Simulation summary

HSE06 + spin-orbit coupling predicts that AgSSeY (space group No. 4) has an undoped Seebeck coefficient along the best-conducting direction at 900 K of -388 uV/K and a thermopower S at 900 K (undoped, direction of third-highest electrical conductivity) of -80 uV/K.
r2SCAN + spin-orbit coupling predicts that monoclinic NaS<sub>2</sub>Sb (space group No. 15) has a thermoelectric power of the undoped crystal at 600 K of -37 uV/K.
r2SCAN + spin-orbit coupling gives Ba<sub>2</sub>InSbSe<sub>5</sub> (space group No. 36) (remark: The undoped crystal's own electrons and holes change the coefficient by 10 μV/K or more up to 10¹⁸ per cm³ at 900 K, and the second set's often at heavier doping and lower temperature too. Those values hang on the gap, and on giving electrons and holes the same relaxation time. r2SCAN usually makes a gap too narrow. HSE06 gives these bands a gap of 1.45 eV) an intrinsic Seebeck coefficient along the c axis at 600 K of -40 uV/K and an intrinsic Seebeck coefficient along the c axis at 900 K of 143 uV/K.
r2SCAN + spin-orbit coupling predicts that CuKS (space group No. 62) has a thermoelectric power of the undoped crystal at 900 K of -348 uV/K.
r2SCAN + spin-orbit coupling gives CdBeTe2 (space group Cm) a thermoelectric power of the undoped crystal at 900 K of -148 uV/K.
HSE06 + spin-orbit coupling gives Ba<sub>3</sub>Cd<sub>2</sub>Sb<sub>4</sub> (space group No. 12) an intrinsic Seebeck coefficient along the second most conductive axis at 300 K of -6 uV/K.
HSE06 + spin-orbit coupling predicts that Sr2GaGeN (space group P21/m) has a thermopower S at 300 K (undoped, direction of third-highest electrical conductivity) of 36 uV/K.
r2SCAN + spin-orbit coupling predicts that CuSrTe<sub>3</sub>Y (space group No. 63) (remark: The undoped crystal's own electrons and holes change the coefficient by 10 μV/K or more up to 10¹⁹ per cm³ at 900 K, and the second set's often at heavier doping and lower temperature too. Those values hang on the gap, and on giving electrons and holes the same relaxation time. r2SCAN usually makes a gap too narrow. HSE06 gives these bands a gap of 0.97 eV) has an a-axis Seebeck coefficient α<sub>a</sub> (undoped, T = 300 K) of -92 uV/K and an intrinsic Seebeck coefficient along the b axis at 300 K of -85 uV/K.
r2SCAN + spin-orbit coupling predicts that KNbS<sub>2</sub> (space group No. 194) (remark: The undoped crystal's own electrons and holes change the coefficient by 10 μV/K or more up to 10¹⁸ per cm³ at 900 K, and the second set's often at heavier doping and lower temperature too. Those values hang on the gap, and on giving electrons and holes the same relaxation time. r2SCAN usually makes a gap too narrow. HSE06 gives these bands a gap of 1.29 eV) has an intrinsic Seebeck coefficient along the c axis at 600 K of 159 uV/K.
r2SCAN + spin-orbit coupling predicts that HfGeTe (space group P4/nmm) (remark: The undoped crystal's own electrons and holes change the coefficient by 10 μV/K or more up to 10²¹ per cm³ at 300 K, up to 10²¹ at 600 K and up to 10²¹ at 900 K, and the second set's often at heavier doping and lower temperature too. Those values, of which some even have their sign reversed, hang on the overlap, and on giving electrons and holes the same relaxation time. r2SCAN can close a real gap. HSE06 gives these bands no gap) has a thermoelectric power of the undoped crystal at 300 K of 1 uV/K, a thermoelectric power of the undoped crystal at 600 K of 1 uV/K and a thermoelectric power of the undoped crystal at 900 K of 4 uV/K.
HSE06 + spin-orbit coupling predicts that MgPd2PtO6 (space group Cmmm) has a thermoelectric power of the undoped crystal at 300 K of 144 uV/K, a thermoelectric power of the undoped crystal at 600 K of 203 uV/K and a thermoelectric power of the undoped crystal at 900 K of 172 uV/K.
r2SCAN + spin-orbit coupling predicts that Ge3As2Se6 (space group R-3m) (remark: The undoped crystal's own electrons and holes change the coefficient by 10 μV/K or more up to 10¹⁹ per cm³ at 600 K and up to 10²⁰ at 900 K, and the second set's often at heavier doping and lower temperature too. Those values hang on the gap, and on giving electrons and holes the same relaxation time. r2SCAN usually makes a gap too narrow. HSE06 gives these bands a gap of 0.54 eV) has an a-axis Seebeck coefficient α<sub>a</sub> (undoped, T = 600 K) of -4 uV/K, an intrinsic Seebeck coefficient along the c axis at 300 K of -66 uV/K, an intrinsic Seebeck coefficient along the c axis at 600 K of 298 uV/K and an intrinsic Seebeck coefficient along the c axis at 900 K of 246 uV/K.
r2SCAN + spin-orbit coupling predicts that AgP<sub>3</sub>S<sub>6</sub> (space group No. 13) has a thermoelectric power of the undoped crystal at 900 K of -129 uV/K.
HSE06 + spin-orbit coupling predicts that Nb<sub>2</sub>S<sub>9</sub> (space group No. 2) has an undoped Seebeck coefficient along the best-conducting direction at 900 K of -534 uV/K.
HSE06 + spin-orbit coupling predicts that AlCuHfS<sub>4</sub> (space group No. 74) has a thermoelectric power of the undoped crystal at 600 K of -318 uV/K and a thermoelectric power of the undoped crystal at 900 K of -190 uV/K.
HSE06 + spin-orbit coupling predicts that Ag<sub>2</sub>Ba<sub>2</sub>O<sub>2</sub>Se<sub>2</sub>Zn (space group No. 64) has a thermoelectric power of the undoped crystal at 900 K of -653 uV/K.